We ran ωB97M-V/SMD//B3LYP-D4 with no outer waters on the [WO3(C3H4O3)]²⁻ anion in water (distorted trigonal bipyramidal, singlet, ligand bound by 1 alcohol O and 1 carboxyl O; ligand, in any protonation state: L-lactate) and found that its intrinsic atomic orbital charge on W is 2.00 e, its intrinsic atomic orbital charge on the L-lactate ligand is -1.30 e and its mean intrinsic atomic orbital charge per oxo ligand is -0.90 e.

We ran HSE06 on r2SCAN geometries on an O atom (bonded to 1 In and 3 Zn; 3.41 Å from the defect) at an O vacancy (charge +2; the missing O was bonded to 2 In and 2 Zn; nearest metals Zn at 2.2 Å, In at 2.5 Å, In at 2.6 Å, Zn at 2.7 Å and Zn at 3.1 Å) in amorphous InZnO_x (In/Zn = 1/2) (remark: such values missed their lab check; a learned potential made the glass) and found that its quadrupole coupling C_Q of ¹⁷O is -1.20 MHz.

We ran rev-vdW-DF2 on an ordered monolayer of the phosphonic acid C12H27O3P (R-PO(OH)2 → RPO3H* + ½ H2, R = dodecyl) on bare WC(0001), ending in W (1-molecule cell, 4.55 molecules/nm²) (remark: this kind of calculation missed its lab check; such changes were mostly too negative) and found that its change in work function on coating is -2.88 eV.

When the reaction H(surface) + HF(g) → F(surface) + H2(g) on Ge(100)-(2×1):H (one H on each dimer atom) with 1.6 H per nm² replaced by F (lateral cell area of 1.28 nm²) is calculated with RPA@PBEsol//r2SCAN+rVV10 (remark: r2SCAN+rVV10 missed its lab check on metals), the mean reaction energy (from zero up to this coverage) is -0.34 eV.

We ran HSE06 on r2SCAN geometries on an O atom (bonded to 3 In at 2.05 to 2.15 Å) in amorphous-phase In2O3 (defect-free, melt-quenched sample 6) (remark: such values missed their lab check; a learned potential made the glass) and found that its quadrupole coupling C_Q of ¹⁷O is 5.38 MHz.

When nitrogen trapped by the tungsten vacancy in W2C (ditungsten carbide) (space group P-31m, no. 162) (N coordinated by 5 W and 2 C, vacancy formation energy included, N referenced to N2 gas and removed W to elemental W) is calculated with RPBE on rescaled r2SCAN geometries (remark: not checked against measurements), the solution energy (without zero-point energy) is 1.84 eV and the solution energy (with zero-point energy from r2SCAN) is 1.87 eV.

We ran RPBE//r2SCAN+rVV10 on the reaction O-Co(iPr-amd)* + N2H4 → O-Co(NHNH2)* + HiPr-amd (co-reactant's ligand exchange; following O-H* + Co(iPr-amd)2 → O-Co(iPr-amd)* + HiPr-amd; the grafted Co is bonded to one O and one OH of the surface; iPr-amd = N,N'-diisopropylacetamidinato) on α-cristobalite SiO2(101) with 4.9 Q3 silanols (single Si-OH) per nm² (1.63 nm² slab cell) (remark: r2SCAN+rVV10 missed its lab check on barriers; the reference surface isn't in its lowest form; the reference surface relaxed to a lower form) and found that its activation barrier (from the adsorbed state) is 0.25 eV, its transition-state energy (relative to the separated reactants) is -0.27 eV, its reverse barrier (from the adsorbed products) is 0.21 eV and its overall barrier (largest rise from any state to a later one, desorption included) is 0.26 eV.

We ran r²SCAN on an O atom (bonded to 1 Ga and 2 Zn; 2.92 Å from the defect) at interstitial H (charge +1; as a hydroxyl; nearest metals Zn at 2.4 Å, Zn at 2.5 Å, Zn at 2.5 Å, Ga at 3.0 Å and Zn at 3.0 Å) in amorphous Ga-Zn oxide (Ga:Zn = 1:1) (remark: such values missed their lab check; a learned potential made the glass) and found that its quadrupole coupling C_Q of ¹⁷O is 4.96 MHz and its field-gradient asymmetry η is 0.60.

We ran rev-vdW-DF2 on an ordered monolayer of the thiol C8H18S (R-SH → RS* + ½ H2, R = octyl) on clean Ni(111) single-crystal surface (2-molecule cell, 5.5 molecules/nm²) and found that its number of gauche bonds in the tails is 0 per cell, its mean number of bonds to the surface is 2.5 per molecule and its mean bond length from the molecule's S to the surface's Ni is 2.21 Å.

We ran PBEsol + non-self-consistent spin-orbit coupling on rescaled r2SCAN geometries on a free-standing 1.99 nm thick (001) film of Al3Hf (space group I4/mmm) (D022 structure, 9 atomic layers, both faces Al-terminated, 300 K, current along [010]) (remark: not checked against measurements) and found that its ballistic conductance per width (Fermi level shifted by -0.2 eV) is 10.0 G₀/nm, its ballistic conductance per width (Fermi level shifted by -0.1 eV) is 9.69 G₀/nm, its ballistic conductance per width (Fermi level shifted by +0.1 eV) is 10.0 G₀/nm and its ballistic conductance per width (Fermi level shifted by +0.2 eV) is 10.2 G₀/nm.

When an Al atom (bonded to 2 C, and to 3 Co of the surface) of intact adsorbed AlEt3 on uncovered (0001) face of cobalt (areal coverage of 1.19 per square nanometer) is calculated with RPBE ΔSCF on r2SCAN+rVV10 geometries (remark: its lab check passed, but had no case like this; partly dissociated, with a bond stretched by over 18%; its calibration, in a metal, may not carry over; at best metastable, as a reacted form is lower), the core-level Al 2p3/2 binding energy (from the Fermi level, calibrated to one measured line) is 72.40 eV.

We ran RPBE on r2SCAN+rVV10 geometries on the Pt(001)/P4mm-BaTiO3(001)/Pt(001) junction in short circuit (17 cation planes, TiO2-terminated, fcc Pt strained to the film, abrupt single-domain model, Al in place of all the outermost cations at the top interface, polarized toward the top interface) (remark: the same calculation in HSE06 missed its lab check; carriers spilled into the film in r2SCAN+rVV10, so barriers and fields reflect a pinned band edge, not the interface) and found that its electron barrier (interface that the polarization points away from) is 0.27 eV, its electron barrier (interface that the polarization points toward) is -0.24 eV, its hole barrier (interface that the polarization points away from) is 1.63 eV and its hole barrier (interface that the polarization points toward) is 2.14 eV.

We ran HSE06 on a N interstitial defect in orthorhombic lead zirconate (remark: a lower state may be missing; this method missed its lab check on levels) and found that its zero phonon line (electron capture at charge 0) is 2.20 eV, its relaxation energy (electron capture at charge 0) is 1.26 eV, its emission peak if radiative (electron capture at charge 0) is 0.95 eV and its emission width at 300 K (electron capture at charge 0) is 0.72 eV.

When an O atom (bonded to 1 In and 2 Ga; 3.87 Å from the defect) at interstitial H (charge +1; as a hydroxyl; nearest metals In at 2.4 Å, In at 2.4 Å, In at 3.0 Å, Ga at 3.1 Å and Ga at 3.1 Å) in amorphous InGaO_x (In/Ga = 2/1) is calculated with r²SCAN (remark: not checked against measurements; a learned potential made the glass; without the cell's charged background, about 0.2 eV higher per unit of positive charge; with the core hole its sign may differ), the initial-state O 1s binding-energy shift (relative to its element's mean in the defect-free film) is 0.38 eV and the initial-state O 1s binding-energy shift (relative to the same atom without the defect) is 0.30 eV.

When the gas-phase formation of HfClI3 and HCl from HfCl2I2 and HI by protonolysis is calculated with transition-state theory with Eckart tunneling on ωB97M-V//ωB97X-D3(BJ) (remark: this method missed its lab check on rates), the log10 of the rate constant in cm³ molecule⁻¹ s⁻¹ (100 °C, high-pressure limit) is -20.1, the log10 of the rate constant in cm³ molecule⁻¹ s⁻¹ (200 °C, high-pressure limit) is -18.6, the log10 of the rate constant in cm³ molecule⁻¹ s⁻¹ (300 °C, high-pressure limit) is -17.7 and the log10 of the rate constant in cm³ molecule⁻¹ s⁻¹ (400 °C, high-pressure limit) is -17.0.

We ran RPBE on r2SCAN geometries on Fe diffusion by exchange with a vacancy in Ru-Ti compound RuTi (space group Pm-3m, no. 221) (replacing titanium, with a titanium-site vacancy as its partner) (remark: the same calculation in r2SCAN missed its lab check; an upper bound) and found that its activation energy of diffusion at a fixed vacancy concentration is 2.58 eV.

When a Ga atom (neighbours O at 1.79, 1.85, 1.86 and 1.90 Å; nearest metal In at 2.99 Å; 2.53 Å from the defect) at interstitial H (charge +1; as a hydroxyl; nearest metals Ga at 2.5 Å, In at 2.7 Å, Zn at 2.7 Å, Zn at 2.7 Å and Zn at 2.9 Å) in amorphous 1:1:2 indium-gallium-zinc oxide is calculated with HSE06 ΔSCF on r2SCAN geometries (remark: not checked against measurements; a learned potential made the glass; without the cell's charged background, about 0.2 eV higher per unit of positive charge), the core-level Ga 2p binding-energy shift (relative to its element's mean in the defect-free film) is 0.44 eV.

When a vacant Zn site in cubic zinc telluride (total spin moment of 0 μB in the 0 charge state and 1 μB in the -1 charge state) is calculated with DD-r2SCAN (remark: the spin is unsure; one vibration describes it poorly; such barriers missed their lab check, and real ones can be far lower), the classical capture barrier from the configuration-coordinate curves (electron capture at charge 0) is 0.20 eV.

We ran r2SCAN+rVV10 on a shorted capacitor of polar (Pca21) Hf0.5Zr0.5O2 (111) between Pt(111) electrodes (6 cation planes thick, ordered alloy, fcc Pt strained to fit the film, abrupt single-domain model, polarization counted from cubic fluorite, with Nb in place of all the outermost cations and 1/2 O added for each outermost cation at its top interface, polarized toward the top interface, planes counted from the interface that the polarization points away from) (remark: not checked against measurements; an electrode reconstructed; the film became distorted at an interface) and found that its mean cation Bader charge in cation plane 1 is 2.62 e, its mean cation Bader charge in cation plane 2 is 2.67 e, its mean cation Bader charge in cation plane 3 is 2.67 e, its mean cation Bader charge in cation plane 4 is 2.68 e, its mean cation Bader charge in cation plane 5 is 2.66 e and its mean cation Bader charge in cation plane 6 is 2.70 e.

We ran HSE06 on the H-decorated O vacancy close to the interface of HfO2 on Ge(001) (0.4 Å deep in a-HfO2 from interface 1 (top (001) surface of Ge)) (remark: one site in one model; a metastable level; includes a wider rearrangement of the stack; this method missed its lab check) and found that its transition level above valence band of Ge (+3/+2) is 0.42 eV.

When F on N's site next to Sn on Ga's site in wurtzite GaN (space group P63mc) (in its lowest form at each charge) is calculated with HSE06 (remark: the pair may not be bound; its two charges lie on unlike sites or axes; not checked against measurements), the transition level above valence band (+3/+1) is 1.27 eV, the pressure coefficient of the transition level's height above the valence band (+3/+1) is -12 meV/GPa and the pressure coefficient of the transition level's depth below the conduction band (+3/+1) is 50 meV/GPa.

We ran r²SCAN on O diffusion along the coincidence interface of Rh(111) with β-Si3N4(0001) (matched at 25:3 surface cells, rotated by 30°, Si3N4 strained by 2% and 2%) (remark: this method missed its lab check; an idealized interface; metastable, as the host can rebuild around the defect) and found that its migration barrier of the interstitial O (along [-101]) is 1.88 eV and its migration barrier of the interstitial O (along [1-21]) is 1.88 eV.

We ran HSE06 on interstitial O near the interface of amorphous HfO2 on amorphous Al2O3 (5.5 Å into the amorphous Al2O3 from interface 1, bonded to 1 Al + 1 O at charge +1, bonded to 3 Al at charge -2) (remark: one site in one model) and found that its net spin moment (charge state -2) is 0.00 μB, its length of the O atom's shortest bond, to Al (charge state -2) is 1.753 Å and its intrinsic atomic orbital (IAO) charge of the O atom (charge state -2) is -0.90 e.

We ran LAK on r2SCAN geometries on a Zn atom (bonded to 4 O; 2.94 Å from the defect) at an O vacancy holding two H (charge 0; as two H on metals; the missing O was bonded to 1 In, 1 Ga and 1 Zn; nearest metals Zn at 2.1 Å, Ga at 2.2 Å, In at 2.6 Å, Ga at 2.8 Å and Zn at 3.1 Å) in amorphous 1:4:1 indium-gallium-zinc oxide (remark: such values missed their lab check; a learned potential made the glass) and found that its quadrupole coupling C_Q of ⁶⁷Zn is 9.8 MHz.